Simulation summary

C$_3$GeSi$_3$Sn in P3m1, neutral Sn-on-Ge antisite, 32-atom cell by GGA-PBEsol -> density of states within about 0.4 eV of the Fermi energy 0.145 states/eV per atom
1T-S$_2$Ta by r²SCAN+D3(BJ) -> density of states within about 0.4 eV of the Fermi energy 0.446 states/eV per atom
AlCZr$_2$ MAX phase in P6$_3$/mmc, neutral vacancy on the Al sublattice, 32-atom cell by r²SCAN -> density of states within about 0.4 eV of the Fermi energy 0.402 states/eV per atom
HfN$_6$Ti$_4$Zr in P$\bar{1}$ by r²SCAN+D3(BJ)-ATM -> density of states within about 0.4 eV of the Fermi energy 0.377 states/eV per atom
Si2CGe in Cm, As substituting for Ge (site 1 of 2), 25% As by r²SCAN -> density of states within about 0.4 eV of the Fermi energy 0.129 states/eV per atom
GeNi$_2$Pt$_2$Si$_3$ in Pm, neutral vacancy on the Si sublattice (next to 2 Ni, 4 Pt and 2 Si), 32-atom cell by r²SCAN -> density of states within about 0.4 eV of the Fermi energy 0.255 states/eV per atom
Nb, substitutional Ta impurity, 1 in 32 by GGA-PBE -> density of states within about 0.4 eV of the Fermi energy 1.381 states/eV per atom
W2TiVS5Te3 in Cm by PBE+D3(BJ) (remark: doubtful) -> density of states within about 0.4 eV of the Fermi energy 0.518 states/eV per atom